With DFT (PBEsol), we obtain for Rh₃Sr₂Zn [R3̄m] an intrinsic resistivity at 300 K of 55.1 micro-ohm cm. With DFT (PBEsol), we obtain for IrRu₂W [P4/mmm] an intrinsic resistivity at 300 K of 10.5 micro-ohm cm. With DFT (PBEsol), we obtain for MoN [P6₃/mmc] (under an applied pressure of 3 GPa) an intrinsic resistivity at 300 K of 14.2 micro-ohm cm. Calculations on AlAsNi₅ [P4/mmm] with DFT (r2SCAN) yield an intrinsic resistivity at 300 K of 11.7 micro-ohm cm. With DFT (r2SCAN), we obtain for YAlGa [P-6m2] (on the lattice of YAlSi) an intrinsic resistivity at 300 K of 18.4 micro-ohm cm. Calculations on Sc₂SiTe [R3m] with DFT (PBEsol) yield an intrinsic resistivity at 300 K of 30.9 micro-ohm cm. Calculations on Mg3Pd4Zn2 [P-3m1] with DFT (r2SCAN) yield an intrinsic resistivity at 300 K of 9.1 micro-ohm cm. With DFT (PBEsol), we obtain for InSc₂Zn [Fm3̄m] an intrinsic resistivity at 300 K of 31.6 micro-ohm cm. Calculations on V3Mo3Ge2Si [P-62m] (on the lattice of Ti3Mo3Ge2Si) with DFT (r2SCAN) (remark: doubtful) yield an intrinsic resistivity at 300 K of 202.8 micro-ohm cm. With DFT (r2SCAN), we obtain for CNbSiZr [P3̄m1] (at the lattice parameters of ZrNbCGe) an intrinsic resistivity at 300 K of 35.8 micro-ohm cm. Calculations on Pt [Fm-3m] with DFT (r2SCAN) yield an intrinsic resistivity at 300 K of 10.1 micro-ohm cm. As measured, Pt (Fm-3m) has a resistivity of 10 μΩ cm (293 K, wire). Calculations on Nb₆PtTi [Pm3̄] with DFT (PBEsol) (remark: doubtful) yield an intrinsic resistivity at 300 K of 109.7 micro-ohm cm. With DFT (PBEsol), we obtain for Ga₂MgZr [P4/mmm] an intrinsic resistivity at 300 K of 8.7 micro-ohm cm. With DFT (PBEsol), we obtain for C₅MoNb₂W₂ [P3m1] an intrinsic resistivity at 300 K of 33.1 micro-ohm cm. Calculations on N₂SrTa [R3̄m] with DFT (PBEsol) yield an intrinsic resistivity at 300 K of 35.5 micro-ohm cm. Calculations on Al₂PtTi [P4/mmm] (at the lattice parameters of TiNiAl₂) with DFT (r2SCAN) yield an intrinsic resistivity at 300 K of 15.2 micro-ohm cm.